First-principles data

rev-vdW-DF2 gives Bi substituting for Y in AlB2-type YB2 in P6/mmm (1 in 8) a density of states N(E) averaged over approximately E$_F$ ± 0.4 eV of 0.305 states/eV per atom.

r2SCAN-L predicts that Ru substituting for Ir (11-fold site) in Mg2Ta2Ir3 in R-3m (1 in 12) (remark: doubtful: it includes the strain energy of another functional's geometry) has a ΔE$_{sub}$ of 0.81 eV.

HSE06 gives a (110) slab of Sc$_5$Co$_4$Pd in P4/mmm, no. 123 (slab thickness = 6.5 Å) a theoretical band gap of 0.00 eV.

r2SCAN gives the neutral point defect V$_\text{Mo}$ (14-fold site) in Mo$_2$N in Pmmn, no. 59 (nitrogen-rich, 24 atoms/cell) an E$_f$ of 2.51 eV.

optB88-vdW predicts that MgP2 in P43212 has a theoretical widest DOS gap near the Fermi level E$_F$ of 1.467 eV and a theoretical HOMO-LUMO gap of 1.467 eV.

LDA predicts that the point defect Cd$_\text{Al}$ (site 1 of 2) in Ga$_3$AlN$_3$As in Cm, no. 8 (on 1 of 4 sublattice sites) has a density of states N(E) averaged over approximately E$_F$ ± 0.4 eV of 0.052 states/eV per atom.

r2SCAN predicts that a (100) slab of Sr$_2$ZnPBi in Cmc2$_1$, no. 36 (slab thickness = 8.8 Å) has a theoretical min. direct gap of 0.820 eV.

GAM gives a neutral In vacancy in Y2InSn2 in P4/mbm (30-atom cell) a density of states N(E) averaged over approximately E$_F$ ± 0.4 eV of 0.502 states/eV per atom.

r2SCAN predicts that Ag substituting for Ta in TaSi2 in P3112 (1 in 9) has an a of 4.766 Å, a cell length c of 6.644 Å, an average distance from the dopant site to its 10 nearest neighbors of 2.763 Å and a change in cell volume per atom of 0.808 %.

r2SCAN gives a (110) slab of TaCu$_2$Al in P4/mmm, no. 123 (slab thickness = 10.1 Å) a surface energy of 1.99 J m-2.

r2SCAN predicts that a (100) slab of Pb$_2$CdS$_3$ in Imm2, no. 44 (slab thickness = 8.4 Å) has a theoretical band gap of 1.58 eV.

vdW-DF2 predicts that the (100) surface of K2CdSnS4 in I-4 (7.2 Å film) (remark: doubtful: it includes the strain energy of another functional's geometry) has a surface energy of 0.28 J m-2.